GFN1-xTB (tight binding) predicts that trigonal Ti8AlVC3N3 [P3m1, no. 156] has a formation energy referenced to the P3m1 phases of Ti8Al2C3N3 and Ti8V2C3N3 of 6.379 meV atom⁻¹.